DFT results

compound; symmetry; system; functional; remark; result
SrAgVO4; #11; neutral antisite vanadium on the Sr sublattice, 28-atom supercell; PBEsol+DMFT; -; "maximum long-time d-shell magnetic moment in the paramagnetic phase 1.870 μ_B; largest unscreened (instantaneous) d-shell local moment 2.175 μ_B"
La6CN2(001) surface; #2; t_film = 8.3 Å; LDA; -; WF 2.8 eV
Li4Sr3Ge2N6; #12; -; HSE06; -; "calculated widest band gap in the vicinity of the Fermi level 3.442 eV; calculated E_LUMO − E_HOMO 3.442 eV"
Mg2HfSnO6; #146; neutral missing Mg atom (VMg) (site 1 of 2), 40-atom supercell; DD-r²SCANH; -; "calculated widest band gap in the vicinity of the Fermi level 4.699 eV; calculated E_LUMO − E_HOMO 0.884 eV; total magnetic moment per cell 2 μ_B; highest spin moment of any atom 0.373 μ_B"
Cu6InO8; #225; substitutional C on the O site (CO), doped with 12.5% carbon; r²SCAN+D3(BJ); -; N(E) within ~0.4 eV of EF 0.384 states/eV per atom
AgInGeO4; #82; -; GGA-PBEsol; -; "second-order elastic constant C33 56.02 GPa; second-order elastic constant C44 15.74 GPa; Poisson's ratio νH in the Hill approximation 0.409; aggregate compressional wave velocity VP 3.845 km s⁻¹; aggregate shear-wave velocity VS 1.510 km s⁻¹; ΘD (elastic) 201.3 K"
MgYPt2(110) surface; #225; t_film = 9.4 Å; HSE06; -; calculated energy gap 0.0 eV
Mg4La2AuAg(110) surface; #38; t_film = 6.0 Å; WC; -; calculated energy gap 0.0 eV
Sn2Pb2HgSe5; #8; -; GGA-PBEsol; doubtful: the cells may differ in a second way, such as a distortion that only some of them made, so their differences needn't come from the stated change; volume 27 Å3/atom
SnSi4C3Ge2; #44; -; MACE-MPA-0 (machine-learned potential); doubtful: it includes the strain energy of another functional's geometry; heat of formation 0.2 eV per atom
AgIn4AlTe8; P-42m; -; PET-OMat-S (machine-learned potential); -; heat of formation -0.3 eV per atom
RbLiCrO4; P31c; neutral Cr vacancy, 42-atom cell, from the pure elements; r²SCAN+rVV10; doubtful: it includes the strain energy of another functional's geometry; E_f 14.9 eV
Ni3Si4(001) surface; #12; t_film = 13.5 Å; r²SCAN+rVV10; -; surface energy γ 1.9 J/m²
InGaAl4P2Sb4; #8; -; HSE06; -; heat of formation -0.3 eV per atom
Ru6IrAg; #123; -; HSE12s; -; N(E) within ~0.4 eV of EF 0.900 states/eV per atom
Y2SiSe(11-20) surface; #166; t_film = 8.1 Å; r²SCAN; -; "⟨dNN⟩ 2.795 Å; geometric slab thickness excluding atomic radii 6.404 Å; min. internuclear distance 2.725 Å"
Sn2AsTe; #160; substitutional P on the As site (PAs), 1 out of 7; r²SCAN; -; substitution energy 0.2 eV
Ba3SiO5; #140; substitutional Cr on the Si site (CrSi), 1 out of 4; GGA-PBEsol; -; "total magnetic moment per cell 2 μ_B; highest spin moment of any atom 1.474 μ_B"
Ti4AlSnC2; P-6m2; -; r²SCAN; -; N(E) within ~0.2 eV of EF 0.337 states/eV per atom
Pd3In(311) surface; #221; t_film = 7.2 Å; HSE06; -; WF 4.5 eV
SrGeF6(11-20) surface; #166; t_film = 10.7 Å; HSE06; -; E_vac − E_VBM 11.1 eV
Cd2HgZn3S6; P3m1; neutral Cd vacancy (site 1 of 2), 36-atom cell; r²SCAN+D4; -; calculated E_LUMO − E_HOMO 0.000 eV
Heusler TaCo2Ga; -; -; PBEsol+DMFT; -; "maximum long-time d-shell magnetic moment in the paramagnetic phase 0.471 μ_B; largest unscreened (instantaneous) d-shell local moment 1.451 μ_B; quasiparticle mass renormalisation 1.831"
Ta4N3; #69; -; GGA-PBEsol; doubtful: the k-mesh, or the interpolation on it, may be too coarse; "cell parameter a 6.153 Å; b 6.174 Å"
Fe2Co2Al7(010) surface; #12; t_film = 3.7 Å; HSE06; -; calculated energy gap 0.0 eV
VOF3; #36; isolated sheet, 1L; HSE06+D3; -; conduction band minimum below the vacuum level 6.3 eV
V4C3; R-3m; (10-11) surface, 10.0 Å film; GGA-PBEsol; -; WF 4.7 eV
Sc3ZnAl3Ge2; #157; substitutional Ga on the Ge site (GaGe), 1 out of 6; PET-OMat-S (machine-learned potential); -; substitution energy 0.2 eV
WRh4Pt4(001) surface; #139; t_film = 7.8 Å; GGA-PBEsol; -; WF 5.3 eV
Hg4TeSO8; #3; -; MACE-MPA-0+D3(BJ) (machine-learned potential); -; heat of formation -0.9 eV per atom
Au2Ag; #139; neutral B interstitial defect (B_i), 27-atom supercell; r²SCAN; -; N(E) within ~0.4 eV of EF 0.287 states/eV per atom
Ta5Fe(110) surface; #123; t_film = 9.0 Å; PBEsol+DMFT; -; "maximum long-time d-shell magnetic moment in the paramagnetic phase 0.627 μ_B; largest unscreened (instantaneous) d-shell local moment 1.896 μ_B; quasiparticle mass renormalisation 1.245"